formula	case	functional	remark	shift in the O K-edge absorption threshold with respect to the same atom without the defect [eV]	centre-of-gravity shift of the O K-edge absorption spectrum with respect to the same atom in the defect-free cell [eV]
InGaZnO<sub>4</sub> (amorphous, quench rate = 270 K/ps)	O atom (neighbours Zn at 1.89 Å (which has 4 O), Zn at 1.95 Å (5 O), In at 2.02 Å (5 O); 3.09 Å from the defect) at an O vacancy (charge +2; the missing O was bonded to 1 In, 1 Ga and 2 Zn; nearest metals In at 2.4 Å, Zn at 2.4 Å, Ga at 2.6 Å, Zn at 3.0 Å and Zn at 3.2 Å)	LAK with a full core hole on r2SCAN geometries	such values missed their lab check; a learned potential made the glass	-0.42	-0.17